Q: What does rev-vdW-DF2 give for the band of the bend of CH bonded to two C and Mg (the 3rd highest in wavenumber of 4 such; 2 modes per cell) at the reacting site after the step O-SiMe3* + MgCp2 → O-Mg(C5H5)* + Si(C5H5)Me3 (earlier: SiMe3(NMe2) binds at O-H and loses NMe2 as HNMe2) on Q³ α-cristobalite SiO2(101) surface (4.9 SiOH nm⁻²) (1.6 nm² cell) (remark: such values missed their lab check in r2SCAN+rVV10; the product may have lower forms)?
A: The harmonic wavenumber (intensity-weighted mean) is 850 cm-1.